We ran RPBE on r2SCAN+rVV10 geometries on one V atom on a free-standing octahedral (1T) HfSe2 monolayer missing one Se atom from its upper face (remark: the same calculation in r2SCAN+rVV10 missed its lab check; may not be converged) and found that its energy relative to the free atom (at the transition state for passing through) is -1.37 eV and its energy relative to an adatom on the pristine sheet (at the transition state for passing through) is 1.63 eV. When gaseous LaCp2(SH) (name: bis(cyclopentadienyl)(sulfanyl)lanthanum) is calculated with ωB97M-V//ωB97X-D3(BJ) (remark: not checked against measurements), the vertical ionization energy is 8.49 eV, the adiabatic ionization energy is 7.81 eV, the vertical electron affinity is 0.37 eV, the adiabatic electron affinity is 0.51 eV and the anion vertical detachment energy is 0.52 eV. We ran r2SCAN+rVV10//rev-vdW-DF2 on the reaction RuCp2* → Ru(Cp)* + (Cp)* on Ru(10-15) precovered with 8.9 O per nm² (1.69 nm² cell) (remark: the same calculation in rev-vdW-DF2 missed its lab check on clean surfaces' barriers; the layer has a lower arrangement that the search missed; the layer rearranges into a higher form than its reference, and a lower one may exist; the search may have missed a lower arrangement of the layer) and found that its energy of the transition state relative to the gas-phase reactant is -2.36 eV and its energy of the transition state less that on the clean surface, both relative to the gas is 1.41 eV. We ran r²SCAN on Ga on Mg's site next to Li on Mg's site in MgO (Fm-3m) (charge 0, atom: Li with 6 O at 2.12 to 2.19 Å, part of the defect) and found that its Bader charge of Li (ground state) is 0.86 e. When Ta(NMe2)5 adsorbed on fluorinated bixbyite Y2O3(111), with 3.1 bridging F per nm² (0.52 intact molecules per nm²) is calculated with r2SCAN+rVV10, the deformation energy of the surface is 0.41 eV, the deformation energy of the adsorbate is 1.40 eV, the interaction energy of the deformed adsorbate and surface is -3.19 eV and the nonlocal dispersion term of the adsorption energy is -0.94 eV. We ran r²SCAN on an In atom (bonded to 6 O at 2.15 to 2.30 Å) in amorphous ternary oxide containing indium and zinc in a mole ratio of 1 to 5 (quenched sample no. 6, free of defects) (remark: such values missed their lab check, which had only other elements; a learned potential made the glass) and found that its quadrupole coupling C_Q of ¹¹⁵In is 138 MHz and its field-gradient asymmetry η is 0.64. We ran r2SCAN on HSE06 geometries on a complex of substitutional Al and a C vacancy (Al(C)–V(C)) in C (carbon) (No. 227) (charge 0, spin 1/2, about Cs symmetry, nucleus: Al with 6 C at 1.98 to 2.06 Å, part of the defect, 2.06 Å from the atom with the most spin) (remark: the isotropic part lacks core polarization) and found that its isotropic ²⁷Al hyperfine coupling a is -66.9 MHz and its axial ²⁷Al hyperfine coupling b (A∥ = a + 2b) is 1.06 MHz. We ran r²SCAN on Si3Ge:Bi (P-4m2, [Bi] = 1.9×10²⁰ cm⁻³, 1.56% of Ge sites) (ordered alloy, neutral dopants in a periodic supercell, undoped r2SCAN lattice parameters, without SOC) (remark: not checked against measurements) and found that its energy of the conduction valley at 0.33 of the way from Γ to Z relative to the band edge (undoped host) is 0.189 eV and its change on doping in the energy of the conduction valley at 0.33 of the way from Γ to Z relative to the band edge is 0.032 eV. We ran r2SCAN on HSE06 geometries on Be on Ga's site next to Ca on Ga's site in beta-Ga2O3 (C2/m) (charge -1, spin 1/2, on the Ga site with 4 O at a mean 1.84 Å and the Ga site with 6 O at a mean 2.00 Å, about C1 symmetry, nucleus: O with 3 Ga at 1.84 to 1.95 Å, 2.76 Å from the atom with the most spin) and found that its quadrupole coupling eQVzz/h of ¹⁷O is 6.70 MHz and its net spin on the atom (in its Voronoi cell) is 0.019 electrons. When a zero-bias MIM junction of FE HfO2(111) (Pca2_1) with Ru(0001) on both sides (6 cation planes thick, hcp Ru strained to fit the film, abrupt single-domain model, polarization counted from cubic fluorite, polarized from bottom to top, with one O vacancy just above cation plane 5 from the bottom (by its place in the cubic fluorite), on a site that is fourfold in the bulk, one per 45 Å², neutral cell) is calculated with RPBE on r2SCAN+rVV10 geometries (remark: not checked against measurements; includes a slide or shear of the stack), the vacancy formation energy (relative to O2 at 0 K, uncorrected) is 5.27 eV. We ran r2SCAN ΔSCF on r2SCAN+rVV10 geometries on a surface Al atom (bonded to 3 N, and to F of the adsorbate; 1.8 Å below the adsorbate-free surface's top heavy atom; one of 2 alike) beside intact adsorbed WF6 on AlN(0001) with 0.75 F per top-layer Al atom (coverage = 1.00/nm2) (remark: its lab check passed, but had no case like this; the slab has an unscreened polarization field; the slab's own field lowers the top's lines by roughly 0.55 eV against the substrate's; its calibration, in a metal, may not carry over; a bond of the surface opens) and found that its core-level Al 2p3/2 binding energy (from the vacuum level of the adsorbate-free surface, calibrated to one measured line) is 80.54 eV. When an O atom (bonded to 1 In and 3 Zn; 2.85 Å from the defect) at an O vacancy holding one H (charge -1; as H on metal; the missing O was bonded to 1 In and 3 Zn; nearest metals Zn at 1.9 Å, Zn at 2.1 Å, Zn at 2.1 Å, In at 2.2 Å and Zn at 3.1 Å) in amorphous In-Zn oxide (In:Zn = 1:3) is calculated with r²SCAN (remark: such values missed their lab check; a learned potential made the glass; it may ionize in a larger cell; metals trap two of the electrons, and in HSE06 such forms are almost never as stable as charge +1), the quadrupole coupling C_Q of ¹⁷O is 2.54 MHz and the field-gradient asymmetry η is 0.19.